Simulation summary

| Formula | Case | Theory | Remark | Trap energy ET − EV for the +1/-1 transition, with respect to the a-InGaZnO₄ valence band [eV] |
|---|---|---|---|---|
| substitutional Mg on the Ga site near the a-SiO₂/a-InGaZnO₄ interface, model 2 | 3.9 Å into the amorphous InGaZnO4 from interface 1 | hybrid DFT (HSE06) | one site in one model; this method missed its lab check | 1.38 |